First-principles data

At the PET-OMat-S (machine-learned potential) level, Mg₂Zn₂S₃Se (space group P1, no. 1) (P1 site ordering, fraction of unlike pairs = 50%) shows an energy relative to the Cm order with 58% unlike pairs of 13.66 meV/atom.

At the DFT-LDA level, MgZnTe₂ (space group Cm, no. 8) (Cm site ordering, fraction of unlike pairs = 54%) shows an energy relative to the Cm order with 58% unlike pairs of 5.011 meV/atom.